- Mn-Fe compound Mn6Fe7 (I4/mmm): DFT-r2SCAN magnitude of the spin polarisation P at the Fermi energy 46 %